DFT results

rearranged form of bare monoclinic HfO2(001), after replacing 0.9 O per nm² by S, surface unit cell of 1.05 nm²
functional: r²SCAN+rVV10
remark: from a provisional projection
mean S-Hf ICOHP for added sulfur bonded to 3 Hf: -3.48 eV
⟨ICOBI⟩(S–Hf), added S, CN_Hf = 3: 0.62